Computed values

compound & space group & system & functional & remark & result \\
\hline
a 2-atom Nb cluster on bare RuAl(110) & - & lowest form found, unreacted with the surface & PBEsol & the same calculation in r2SCAN+rVV10 missed its lab check; the program warned about an electronic state & binding energy per atom against free atoms (positive if bound) 7.01 eV \\
diamond-cubic Ge & Fd-3m & S on Ge's site next to a vacancy of Ge, in its lowest form at each charge & HSE06 & - & change in formation energy at a hydrostatic volume change of -1.5% (charge +1, Fermi level at the valence band top) -112 meV; change in formation energy at a hydrostatic volume change of +1.5% (charge +1, Fermi level at the valence band top) 89 meV; change in formation energy at -2% biaxial strain in the (001) plane in the most favourable orientation (charge +1, Fermi level at the valence band top) -304 meV; change in formation energy at -1% strain under uniaxial stress along [110] in the most favourable orientation (charge +1, Fermi level at the valence band top) -115 meV; change in formation energy at +1% strain under uniaxial stress along [110] in the most favourable orientation (charge +1, Fermi level at the valence band top) 15 meV \\
GaAs & F-43m & interstitial H at the As core of the Frank partial of vacancy type, Burgers vector 1/3⟨111⟩, line along ⟨110⟩, fault plane (111), lowest core structure found, one defect per 16.0 Å of line & r²SCAN & not checked against measurements; includes the potential of a charged line, which depends on the cell & transition level above the bulk valence band (+1/-1, at the core) 0.54 eV \\
MgZnO2 (Pmc2₁) with In replacing 3.12% of the Zn atoms, a dopant density of 6.6×10²⁰ cm⁻³ & - & ordered alloy, periodic array of neutral dopants, at the undoped r2SCAN lattice, no spin-orbit coupling & LAK on r²SCAN geometries & not checked against measurements & Fermi level above the conduction band edge (undoped host with as many electrons in rigid bands) 0.740 eV; density of states at the Fermi level (undoped host with as many electrons in rigid bands) 1.6e+21 per eV per cm³ \\
rhombohedral LaAlO3 & - & H–Mg defect pair (H_i–Mg_Al), charge -2, C1 symmetry, local vibrational mode: the 2nd highest of 3 & r²SCAN & may depend on the cell's size and k-points & isotope shift of the harmonic wavenumber (D in place of the defect's H) -313.9 cm-1; harmonic H/D wavenumber ratio (D in place of the defect's H) 1.367 \\
Q³ α-cristobalite SiO2(101) surface (4.9 SiOH nm⁻²) & - & band of the bend of OH bonded to Hf and Zr (mixed with the Zr-O stretch of OH bonded to Hf and Zr; the 3rd highest in wavenumber of 3 such; one mode per cell) at the reacting site after the step Zr-O-H* + HfCl4 → Zr-O-HfCl3* + HCl (earlier: ZrCl4 binds at O-H and loses Cl as HCl, then H2O replaces the grafted group's Cl with OH, releasing HCl (three times)), 1.6 nm² cell & PBEsol & such values missed their lab check in r2SCAN+rVV10; the product may have lower forms & harmonic wavenumber 458 cm-1 \\
rhombohedral ZnInGaO4 & R3m, #160 & substitutional Al on the Zn site (Al_Zn), ordered model, charge +1, no free-carrier scattering, 1e20 defects/cm³ & r²SCAN + T-matrix and Boltzmann transport & this method missed its lab check on dopants that give free carriers; the defect's scattering is probably a little low; the real, disordered material conducts heat much less well & lattice thermal conductivity at 300 K (along c) 16.2 W/(m K) \\
reaction Co(Me-amd)2* → Co(Me-amd)* + Me-amd* on Si-terminated CoSi2(111) precovered with 5.4 CH3 per nm² & - & 1.49 nm² cell, Me-amd: N,N'-dimethylacetamidinate & harmonic transition-state theory on RPBE//rev-vdW-DF2 & the barrier may be far too high, as the path may not begin at the reactant's lowest pose; the surface itself rearranges; the barrier may be far too high, as the top wasn't joined to the reactant; no saddle, as the path falls straight to the products; may be too fast, as any rise to the separated fragments isn't counted & log10 of the reaction probability per collision from the gas (300 °C, if the layer doesn't block it) -22.4 \\